Calculated properties

Within transition-state theory with Eckart tunneling on PW6B95-D3(BJ)//ωB97X-D3(BJ), the gas-phase reaction Hf(CH3O)(MeCp)2(CH3) + B(OH)(OSiH3)2 → Hf(OB(OSiH3)2)(CH3O)(MeCp)2 + CH4 (second reactant: a molecular model of boron's hydroxyl; surface modeled: silica) (remark: not checked against measurements; another of the model's groups binds in the highest saddle, which may lie too low) is found to have a log10 of the rate constant in cm³ molecule⁻¹ s⁻¹ (100 °C, high-pressure limit) of -20.5, a log10 of the rate constant in cm³ molecule⁻¹ s⁻¹ (200 °C, high-pressure limit) of -20.1, a log10 of the rate constant in cm³ molecule⁻¹ s⁻¹ (300 °C, high-pressure limit) of -19.8 and a log10 of the rate constant in cm³ molecule⁻¹ s⁻¹ (400 °C, high-pressure limit) of -19.5.
RhF5I + HI → RhF4I2 + HF (gas-phase protonolysis) was studied in transition-state theory with Eckart tunneling on r2SCAN-D4//ωB97X-D3(BJ) (remark: the same calculation in ωB97M-V missed its lab check on rates; in ωB97M-V at 300 °C it's limited by collisions, so only an upper bound; spin-contaminated; a ground state's spin is unsure; needs a change of spin, so may be far slower; a far lower saddle may exist; overstated, as the saddle lies below the reactants; a path in another spin may be far faster), where its log10 of the rate constant in cm³ molecule⁻¹ s⁻¹ (100 °C, quartet path, high-pressure limit) equals -9.6, its log10 of the rate constant in cm³ molecule⁻¹ s⁻¹ (200 °C, quartet path, high-pressure limit) equals -9.6, its log10 of the rate constant in cm³ molecule⁻¹ s⁻¹ (300 °C, quartet path, high-pressure limit) equals -9.6 and its log10 of the rate constant in cm³ molecule⁻¹ s⁻¹ (400 °C, quartet path, high-pressure limit) equals -9.6.
Within transition-state theory with Eckart tunneling on r2SCAN-D4//ωB97X-D3(BJ), the gas-phase protolysis RuOF4 + HN(CH3)2 → RuO(N(CH3)2)F3 + HF (remark: the same calculation in ωB97M-V missed its lab check on rates; overstated, as the saddle lies below the reactants) is found to have a log10 of the rate constant in cm³ molecule⁻¹ s⁻¹ (100 °C, high-pressure limit) of -9.4, a log10 of the rate constant in cm³ molecule⁻¹ s⁻¹ (200 °C, high-pressure limit) of -9.4, a log10 of the rate constant in cm³ molecule⁻¹ s⁻¹ (300 °C, high-pressure limit) of -9.4 and a log10 of the rate constant in cm³ molecule⁻¹ s⁻¹ (400 °C, high-pressure limit) of -9.7.
the bimolecular gas-phase insertion step SiHCl + MoO2Br2 → MoO2(SiHBrCl)Br was studied in transition-state theory with Eckart tunneling on r2SCAN-D4//ωB97X-D3(BJ) (remark: the same calculation in ωB97M-V missed its lab check on rates; in ωB97M-V at 300 °C it's limited by collisions, so only an upper bound; overstated, as the saddle lies below the reactants; may be far slower at low pressure), where its log10 of the rate constant in cm³ molecule⁻¹ s⁻¹ (100 °C, high-pressure limit) equals -9.5, its log10 of the rate constant in cm³ molecule⁻¹ s⁻¹ (200 °C, high-pressure limit) equals -9.5, its log10 of the rate constant in cm³ molecule⁻¹ s⁻¹ (300 °C, high-pressure limit) equals -9.4 and its log10 of the rate constant in cm³ molecule⁻¹ s⁻¹ (400 °C, high-pressure limit) equals -9.4.
Within transition-state theory with Eckart tunneling on PW6B95-D3(BJ)//ωB97X-D3(BJ), the bimolecular gas-phase insertion step SiF2 + WOF4 → WO(SiF3)F3 (remark: the same calculation in ωB97M-V missed its lab check on rates; overstated, as the saddle lies below the reactants; may be far slower at low pressure) is found to have a log10 of the rate constant in cm³ molecule⁻¹ s⁻¹ (100 °C, high-pressure limit) of -13.7, a log10 of the rate constant in cm³ molecule⁻¹ s⁻¹ (200 °C, high-pressure limit) of -13.8, a log10 of the rate constant in cm³ molecule⁻¹ s⁻¹ (300 °C, high-pressure limit) of -13.9 and a log10 of the rate constant in cm³ molecule⁻¹ s⁻¹ (400 °C, high-pressure limit) of -13.9.
Within transition-state theory with Eckart tunneling on ωB97M-V//ωB97X-D3(BJ), the gas-phase ligand exchange WH2Cp2 + Al(C2H5)3 → WH(C2H5)Cp2 + AlH(C2H5)2 (remark: not checked against measurements) is found to have a log10 of the rate constant in cm³ molecule⁻¹ s⁻¹ (100 °C, high-pressure limit) of -37.7, a log10 of the rate constant in cm³ molecule⁻¹ s⁻¹ (200 °C, high-pressure limit) of -33.1, a log10 of the rate constant in cm³ molecule⁻¹ s⁻¹ (300 °C, high-pressure limit) of -30.1 and a log10 of the rate constant in cm³ molecule⁻¹ s⁻¹ (400 °C, high-pressure limit) of -28.0.
Within transition-state theory with Eckart tunneling on PW6B95-D3(BJ)//ωB97X-D3(BJ), VCl4 + N2H4 → V(NH2NH)Cl3 + HCl (gas-phase protonolysis) (remark: the same calculation in ωB97M-V missed its lab check on rates; overstated, as the saddle lies below the reactants) is found to have a log10 of the rate constant in cm³ molecule⁻¹ s⁻¹ (100 °C, high-pressure limit) of -12.2, a log10 of the rate constant in cm³ molecule⁻¹ s⁻¹ (200 °C, high-pressure limit) of -12.6, a log10 of the rate constant in cm³ molecule⁻¹ s⁻¹ (300 °C, high-pressure limit) of -12.9 and a log10 of the rate constant in cm³ molecule⁻¹ s⁻¹ (400 °C, high-pressure limit) of -13.1.
Within transition-state theory with Eckart tunneling on PW6B95-D3(BJ)//ωB97X-D3(BJ), the reaction MoO2F2(g) + Si2Cl6(g) → MoO2(SiCl3)F(g) + SiCl3F(g) (remark: not checked against measurements) is found to have a log10 of the rate constant in cm³ molecule⁻¹ s⁻¹ (100 °C, high-pressure limit) of -39.9, a log10 of the rate constant in cm³ molecule⁻¹ s⁻¹ (200 °C, high-pressure limit) of -34.7, a log10 of the rate constant in cm³ molecule⁻¹ s⁻¹ (300 °C, high-pressure limit) of -31.4 and a log10 of the rate constant in cm³ molecule⁻¹ s⁻¹ (400 °C, high-pressure limit) of -29.0.
Rh(CH2CHCH2)3 + PH3 → Rh(CH2CHCH2)2(PH2) + CH3CHCH2 (gas-phase protonolysis) was studied in transition-state theory with Eckart tunneling on ωB97M-V//ωB97X-D3(BJ) (remark: this method missed its lab check on rates), where its log10 of the rate constant in cm³ molecule⁻¹ s⁻¹ (100 °C, high-pressure limit) equals -21.2, its log10 of the rate constant in cm³ molecule⁻¹ s⁻¹ (200 °C, high-pressure limit) equals -19.8, its log10 of the rate constant in cm³ molecule⁻¹ s⁻¹ (300 °C, high-pressure limit) equals -18.8 and its log10 of the rate constant in cm³ molecule⁻¹ s⁻¹ (400 °C, high-pressure limit) equals -18.1.
the gas-phase exchange BCl3 + Si(CH3)3(N(CH3)2) = BCl2N(CH3)2 + SiCl(CH3)3 was studied in transition-state theory with Eckart tunneling on PW6B95-D3(BJ)//ωB97X-D3(BJ) (remark: not checked against measurements; overstated, as the saddle lies below the reactants), where its log10 of the rate constant in cm³ molecule⁻¹ s⁻¹ (100 °C, high-pressure limit) equals -17.3, its log10 of the rate constant in cm³ molecule⁻¹ s⁻¹ (200 °C, high-pressure limit) equals -17.1, its log10 of the rate constant in cm³ molecule⁻¹ s⁻¹ (300 °C, high-pressure limit) equals -17.0 and its log10 of the rate constant in cm³ molecule⁻¹ s⁻¹ (400 °C, high-pressure limit) equals -16.9.
Within transition-state theory with Eckart tunneling on PW6B95-D3(BJ)//ωB97X-D3(BJ), the vapor-phase conversion of AlH(CH3)2 to Al((CH3)3CNH)(CH3)2 by protonolysis with (CH3)3CNH2 (byproduct H2) (remark: the same calculation in ωB97M-V missed its lab check on rates) is found to have a log10 of the rate constant in cm³ molecule⁻¹ s⁻¹ (100 °C, high-pressure limit) of -15.7, a log10 of the rate constant in cm³ molecule⁻¹ s⁻¹ (200 °C, high-pressure limit) of -15.6, a log10 of the rate constant in cm³ molecule⁻¹ s⁻¹ (300 °C, high-pressure limit) of -15.5 and a log10 of the rate constant in cm³ molecule⁻¹ s⁻¹ (400 °C, high-pressure limit) of -15.4.
the gas-phase ligand exchange SiH3Br + AlH3 → SiH4 + AlH2Br was studied in transition-state theory with Eckart tunneling on PBE0-D3(BJ)//ωB97X-D3(BJ) (remark: not checked against measurements; overstated, as the saddle lies below the reactants), where its log10 of the rate constant in cm³ molecule⁻¹ s⁻¹ (100 °C, high-pressure limit) equals -11.5, its log10 of the rate constant in cm³ molecule⁻¹ s⁻¹ (200 °C, high-pressure limit) equals -11.7, its log10 of the rate constant in cm³ molecule⁻¹ s⁻¹ (300 °C, high-pressure limit) equals -11.8 and its log10 of the rate constant in cm³ molecule⁻¹ s⁻¹ (400 °C, high-pressure limit) equals -11.8.
Si(CH3)3(NH2) + NH3 → Si(CH3)2(NH2)2 + CH4 (gas-phase protonolysis) was studied in transition-state theory with Eckart tunneling on ωB97M-V//ωB97X-D3(BJ) (remark: this method missed its lab check on rates), where its log10 of the rate constant in cm³ molecule⁻¹ s⁻¹ (100 °C, high-pressure limit) equals -41.2, its log10 of the rate constant in cm³ molecule⁻¹ s⁻¹ (200 °C, high-pressure limit) equals -35.4, its log10 of the rate constant in cm³ molecule⁻¹ s⁻¹ (300 °C, high-pressure limit) equals -31.7 and its log10 of the rate constant in cm³ molecule⁻¹ s⁻¹ (400 °C, high-pressure limit) equals -29.0.
Within transition-state theory with Eckart tunneling on PBE0-D3(BJ)//ωB97X-D3(BJ), the homogeneous gas reaction in which Pt(CH2CHCH2)2 oxidatively adds GeH4 to afford PtH(CH2CHCH2)2(GeH3) (remark: the same calculation in ωB97M-V missed its lab check on rates; may be far slower at low pressure) is found to have a log10 of the rate constant in cm³ molecule⁻¹ s⁻¹ (100 °C, high-pressure limit) of -17.5, a log10 of the rate constant in cm³ molecule⁻¹ s⁻¹ (200 °C, high-pressure limit) of -16.5, a log10 of the rate constant in cm³ molecule⁻¹ s⁻¹ (300 °C, high-pressure limit) of -15.9 and a log10 of the rate constant in cm³ molecule⁻¹ s⁻¹ (400 °C, high-pressure limit) of -15.4.
the gas-phase activation of H2S by Rh(Me-amd)(CO)2 to give the oxidative addition product RhH(Me-amd)(SH)(CO)2 (Me-amd: N,N'-dimethylacetamidinate) was studied in transition-state theory with Eckart tunneling on r2SCAN-D4//ωB97X-D3(BJ) (remark: the same calculation in ωB97M-V missed its lab check on rates; may be far slower at low pressure), where its log10 of the rate constant in cm³ molecule⁻¹ s⁻¹ (100 °C, high-pressure limit) equals -20.5, its log10 of the rate constant in cm³ molecule⁻¹ s⁻¹ (200 °C, high-pressure limit) equals -19.0, its log10 of the rate constant in cm³ molecule⁻¹ s⁻¹ (300 °C, high-pressure limit) equals -18.0 and its log10 of the rate constant in cm³ molecule⁻¹ s⁻¹ (400 °C, high-pressure limit) equals -17.3.
Within transition-state theory with Eckart tunneling on ωB97M-V//ωB97X-D3(BJ), the gas-phase ligand exchange Ru(CH2CHCH2)2(1,5-cyclooctadiene) + SiH2Cl2 → Ru(CH2CHCH2)(1,5-cyclooctadiene)Cl + SiH2ClCH2CHCH2 (cod: 1,5-cyclooctadiene) (remark: not checked against measurements; part of the path wasn't followed, so the barrier may be higher) is found to have a log10 of the rate constant in cm³ molecule⁻¹ s⁻¹ (100 °C, high-pressure limit) of -34.6, a log10 of the rate constant in cm³ molecule⁻¹ s⁻¹ (200 °C, high-pressure limit) of -30.5, a log10 of the rate constant in cm³ molecule⁻¹ s⁻¹ (300 °C, high-pressure limit) of -27.8 and a log10 of the rate constant in cm³ molecule⁻¹ s⁻¹ (400 °C, high-pressure limit) of -25.8.
Within transition-state theory with Eckart tunneling on r2SCAN-D4//ωB97X-D3(BJ), the gas-phase ligand exchange V(N(CH3)2)4 + SiH2Cl2 → V(N(CH3)2)3Cl + SiH2ClN(CH3)2 (remark: not checked against measurements; part of the path wasn't followed, so the barrier may be higher) is found to have a log10 of the rate constant in cm³ molecule⁻¹ s⁻¹ (100 °C, high-pressure limit) of -20.7, a log10 of the rate constant in cm³ molecule⁻¹ s⁻¹ (200 °C, high-pressure limit) of -19.7, a log10 of the rate constant in cm³ molecule⁻¹ s⁻¹ (300 °C, high-pressure limit) of -19.0 and a log10 of the rate constant in cm³ molecule⁻¹ s⁻¹ (400 °C, high-pressure limit) of -18.5.
the gas-phase protolysis Ti(CH3)2Cp2 + CH3OH → Ti(CH3O)(CH3)2Cp + CpH was studied in transition-state theory with Eckart tunneling on ωB97M-V//ωB97X-D3(BJ) (remark: this method missed its lab check on rates; part of the path wasn't followed, so the barrier may be higher), where its log10 of the rate constant in cm³ molecule⁻¹ s⁻¹ (100 °C, high-pressure limit) equals -25.6, its log10 of the rate constant in cm³ molecule⁻¹ s⁻¹ (200 °C, high-pressure limit) equals -23.3, its log10 of the rate constant in cm³ molecule⁻¹ s⁻¹ (300 °C, high-pressure limit) equals -21.7 and its log10 of the rate constant in cm³ molecule⁻¹ s⁻¹ (400 °C, high-pressure limit) equals -20.5.
Within transition-state theory with Eckart tunneling on PBE0-D3(BJ)//ωB97X-D3(BJ), NbF5 + CH3CH2OH → Nb(CH3CH2O)F4 + HF (gas-phase protonolysis) (remark: the same calculation in ωB97M-V missed its lab check on rates; overstated, as the saddle lies below the reactants) is found to have a log10 of the rate constant in cm³ molecule⁻¹ s⁻¹ (100 °C, high-pressure limit) of -14.1, a log10 of the rate constant in cm³ molecule⁻¹ s⁻¹ (200 °C, high-pressure limit) of -14.2, a log10 of the rate constant in cm³ molecule⁻¹ s⁻¹ (300 °C, high-pressure limit) of -14.2 and a log10 of the rate constant in cm³ molecule⁻¹ s⁻¹ (400 °C, high-pressure limit) of -14.3.
the vapor-phase conversion of PtF6 to Pt(N(CH3)2)F5 by protonolysis with HN(CH3)2 (byproduct HF) was studied in transition-state theory with Eckart tunneling on ωB97M-V//ωB97X-D3(BJ) (remark: this method missed its lab check on rates; in ωB97M-V at 300 °C it's limited by collisions, so only an upper bound; needs a change of spin, so may be far slower; overstated, as the saddle lies below the reactants; strong spin-orbit coupling is left out), where its log10 of the rate constant in cm³ molecule⁻¹ s⁻¹ (100 °C, triplet path, high-pressure limit) equals -9.5, its log10 of the rate constant in cm³ molecule⁻¹ s⁻¹ (200 °C, triplet path, high-pressure limit) equals -9.4, its log10 of the rate constant in cm³ molecule⁻¹ s⁻¹ (300 °C, triplet path, high-pressure limit) equals -9.4 and its log10 of the rate constant in cm³ molecule⁻¹ s⁻¹ (400 °C, triplet path, high-pressure limit) equals -9.3.
the gas-phase reaction between SiCl4 and GeH3 yielding SiCl3 and GeH3Cl by abstraction was studied in transition-state theory with Eckart tunneling on PW6B95-D3(BJ)//ωB97X-D3(BJ), where its log10 of the rate constant in cm³ molecule⁻¹ s⁻¹ (100 °C, high-pressure limit) equals -21.9, its log10 of the rate constant in cm³ molecule⁻¹ s⁻¹ (200 °C, high-pressure limit) equals -19.9, its log10 of the rate constant in cm³ molecule⁻¹ s⁻¹ (300 °C, high-pressure limit) equals -18.6 and its log10 of the rate constant in cm³ molecule⁻¹ s⁻¹ (400 °C, high-pressure limit) equals -17.6.
the gas-phase reaction Ir(C2H4)(acac) + CH3CH2I → Ir(C2H4)(C2H5)(acac)I (acac: acetylacetonate) was studied in transition-state theory with Eckart tunneling on r2SCAN-D4//ωB97X-D3(BJ) (remark: the same calculation in ωB97M-V missed its lab check on rates; overstated, as the saddle lies below the reactants; may be far slower at low pressure; backside and radical paths weren't searched), where its log10 of the rate constant in cm³ molecule⁻¹ s⁻¹ (100 °C, high-pressure limit) equals -9.7, its log10 of the rate constant in cm³ molecule⁻¹ s⁻¹ (200 °C, high-pressure limit) equals -9.7, its log10 of the rate constant in cm³ molecule⁻¹ s⁻¹ (300 °C, high-pressure limit) equals -10.4 and its log10 of the rate constant in cm³ molecule⁻¹ s⁻¹ (400 °C, high-pressure limit) equals -11.1.
Within transition-state theory with Eckart tunneling on PBE0-D3(BJ)//ωB97X-D3(BJ), SiHClI2 + HI → SiHI3 + HCl (gas-phase protonolysis) (remark: the same calculation in ωB97M-V missed its lab check on rates) is found to have a log10 of the rate constant in cm³ molecule⁻¹ s⁻¹ (100 °C, high-pressure limit) of -34.1, a log10 of the rate constant in cm³ molecule⁻¹ s⁻¹ (200 °C, high-pressure limit) of -29.7, a log10 of the rate constant in cm³ molecule⁻¹ s⁻¹ (300 °C, high-pressure limit) of -26.8 and a log10 of the rate constant in cm³ molecule⁻¹ s⁻¹ (400 °C, high-pressure limit) of -24.8.
W(CH3O)Br4 + CH3OH → W(CH3O)2Br3 + HBr (gas-phase protonolysis) was studied in transition-state theory with Eckart tunneling on PW6B95-D3(BJ)//ωB97X-D3(BJ) (remark: the same calculation in ωB97M-V missed its lab check on rates; overstated, as the saddle lies below the reactants; strong spin-orbit coupling is left out), where its log10 of the rate constant in cm³ molecule⁻¹ s⁻¹ (100 °C, high-pressure limit) equals -13.6, its log10 of the rate constant in cm³ molecule⁻¹ s⁻¹ (200 °C, high-pressure limit) equals -13.9, its log10 of the rate constant in cm³ molecule⁻¹ s⁻¹ (300 °C, high-pressure limit) equals -14.1 and its log10 of the rate constant in cm³ molecule⁻¹ s⁻¹ (400 °C, high-pressure limit) equals -14.2.
Within transition-state theory with Eckart tunneling on ωB97M-V//ωB97X-D3(BJ), the gas-phase protolysis SiH(N(CH3)2)3 + HCOOH → SiH(N(CH3)2)2(OCHO) + HN(CH3)2 (remark: this method missed its lab check on rates; overstated, as the saddle lies below the reactants) is found to have a log10 of the rate constant in cm³ molecule⁻¹ s⁻¹ (100 °C, high-pressure limit) of -12.7, a log10 of the rate constant in cm³ molecule⁻¹ s⁻¹ (200 °C, high-pressure limit) of -13.3, a log10 of the rate constant in cm³ molecule⁻¹ s⁻¹ (300 °C, high-pressure limit) of -13.6 and a log10 of the rate constant in cm³ molecule⁻¹ s⁻¹ (400 °C, high-pressure limit) of -13.8.
the gas-phase ligand exchange Pt(CH3)3Cp + GeH4 → PtH(CH3)2Cp + GeH3CH3 was studied in transition-state theory with Eckart tunneling on ωB97M-V//ωB97X-D3(BJ) (remark: not checked against measurements; part of the path wasn't followed, so the barrier may be higher), where its log10 of the rate constant in cm³ molecule⁻¹ s⁻¹ (100 °C, high-pressure limit) equals -37.5, its log10 of the rate constant in cm³ molecule⁻¹ s⁻¹ (200 °C, high-pressure limit) equals -32.5, its log10 of the rate constant in cm³ molecule⁻¹ s⁻¹ (300 °C, high-pressure limit) equals -29.3 and its log10 of the rate constant in cm³ molecule⁻¹ s⁻¹ (400 °C, high-pressure limit) equals -26.9.
WO2Cl2 + PH3 → WO2(PH2)Cl + HCl (gas-phase protonolysis) was studied in transition-state theory with Eckart tunneling on CCSD(T)//ωB97X-D3(BJ) (remark: the same calculation in ωB97M-V missed its lab check on rates; its basis overbinds saddles with such heavy atoms, so the barrier is probably too low), where its log10 of the rate constant in cm³ molecule⁻¹ s⁻¹ (100 °C, high-pressure limit) equals -30.2, its log10 of the rate constant in cm³ molecule⁻¹ s⁻¹ (200 °C, high-pressure limit) equals -26.6, its log10 of the rate constant in cm³ molecule⁻¹ s⁻¹ (300 °C, high-pressure limit) equals -24.2 and its log10 of the rate constant in cm³ molecule⁻¹ s⁻¹ (400 °C, high-pressure limit) equals -22.5.
Within transition-state theory with Eckart tunneling on PW6B95-D3(BJ)//ωB97X-D3(BJ), the vapor-phase conversion of IrCl3 to Ir(N(CH3)2)Cl2 by protonolysis with HN(CH3)2 (byproduct HCl) (remark: the same calculation in ωB97M-V missed its lab check on rates; needs a change of spin, so may be far slower; overstated, as the saddle lies below the reactants; the pair may be trapped as a complex; strong spin-orbit coupling is left out) is found to have a log10 of the rate constant in cm³ molecule⁻¹ s⁻¹ (100 °C, triplet path, high-pressure limit) of -12.1, a log10 of the rate constant in cm³ molecule⁻¹ s⁻¹ (200 °C, triplet path, high-pressure limit) of -12.6, a log10 of the rate constant in cm³ molecule⁻¹ s⁻¹ (300 °C, triplet path, high-pressure limit) of -12.8 and a log10 of the rate constant in cm³ molecule⁻¹ s⁻¹ (400 °C, triplet path, high-pressure limit) of -13.0.
Within transition-state theory with Eckart tunneling on PBE0-D3(BJ)//ωB97X-D3(BJ), NbCl4F + HF → NbCl3F2 + HCl (gas-phase protonolysis) (remark: the same calculation in ωB97M-V missed its lab check on rates) is found to have a log10 of the rate constant in cm³ molecule⁻¹ s⁻¹ (100 °C, high-pressure limit) of -13.5, a log10 of the rate constant in cm³ molecule⁻¹ s⁻¹ (200 °C, high-pressure limit) of -13.4, a log10 of the rate constant in cm³ molecule⁻¹ s⁻¹ (300 °C, high-pressure limit) of -13.2 and a log10 of the rate constant in cm³ molecule⁻¹ s⁻¹ (400 °C, high-pressure limit) of -13.1.
Al(CH3)3 + PH3 → Al(CH3)2(PH2) + CH4 (gas-phase protonolysis) was studied in transition-state theory with Eckart tunneling on PBE0-D3(BJ)//ωB97X-D3(BJ) (remark: the same calculation in ωB97M-V missed its lab check on rates), where its log10 of the rate constant in cm³ molecule⁻¹ s⁻¹ (100 °C, high-pressure limit) equals -22.3, its log10 of the rate constant in cm³ molecule⁻¹ s⁻¹ (200 °C, high-pressure limit) equals -20.4, its log10 of the rate constant in cm³ molecule⁻¹ s⁻¹ (300 °C, high-pressure limit) equals -19.1 and its log10 of the rate constant in cm³ molecule⁻¹ s⁻¹ (400 °C, high-pressure limit) equals -18.2.
Within transition-state theory with Eckart tunneling on PW6B95-D3(BJ)//ωB97X-D3(BJ), SiH2I2 + CH3CH2OH → SiH2IOCH2CH3 + HI (gas-phase protonolysis) (remark: the same calculation in ωB97M-V missed its lab check on rates) is found to have a log10 of the rate constant in cm³ molecule⁻¹ s⁻¹ (100 °C, high-pressure limit) of -18.4, a log10 of the rate constant in cm³ molecule⁻¹ s⁻¹ (200 °C, high-pressure limit) of -17.7, a log10 of the rate constant in cm³ molecule⁻¹ s⁻¹ (300 °C, high-pressure limit) of -17.2 and a log10 of the rate constant in cm³ molecule⁻¹ s⁻¹ (400 °C, high-pressure limit) of -16.8.
InF3 + CH3SH → In(CH3S)F2 + HF (gas-phase protonolysis) was studied in transition-state theory with Eckart tunneling on ωB97M-V//ωB97X-D3(BJ) (remark: this method missed its lab check on rates; in ωB97M-V at 300 °C it's limited by collisions, so only an upper bound; overstated, as the saddle lies below the reactants), where its log10 of the rate constant in cm³ molecule⁻¹ s⁻¹ (100 °C, high-pressure limit) equals -9.4, its log10 of the rate constant in cm³ molecule⁻¹ s⁻¹ (200 °C, high-pressure limit) equals -9.4, its log10 of the rate constant in cm³ molecule⁻¹ s⁻¹ (300 °C, high-pressure limit) equals -9.4 and its log10 of the rate constant in cm³ molecule⁻¹ s⁻¹ (400 °C, high-pressure limit) equals -9.5.